DFT results

Formula, Symmetry, Theory, Orientation-averaged electron mobility at 300 K [cm²/Vs], ab-plane electron mobility μ_e at T = 300 K [cm²/Vs], "Electron mobility (∥ c, 300 K) [cm²/Vs]", μ_p at 300 K (isotropic average) [cm²/Vs], μ_h in the basal plane at 300 K [cm²/Vs], Mobility of holes in the c direction at 300 K [cm²/Vs]
Al2BP3, I-4m2, PBEsol on HSE06 bands + spin-orbit coupling, 510.1, 687.1, 156.3, 314.6, 323.9, 295.9